When single Ir atom on free-standing monolayer 1H-MoS2 with a V_MoS3 vacancy complex (one Mo and three neighbouring S, cut from the upper face) (at the saddle point for penetration through the sheet) is calculated with r²SCAN+rVV10 (remark: the spin state depends on the k-mesh; the top is a crossing of two electronic states), the Hirshfeld spin population of Ir, N↑ − N↓ is 0.14 μ_B and the total magnetic moment is 1 μ_B.

We ran r²SCAN+rVV10 on an Ir adatom on suspended graphene containing a divacancy (DV) (at the saddle point for penetration through the sheet) (remark: the spin state depends on the k-mesh) and found that its Hirshfeld spin population of Ir, N↑ − N↓ is 0.00 μ_B and its total magnetic moment is 0 μ_B.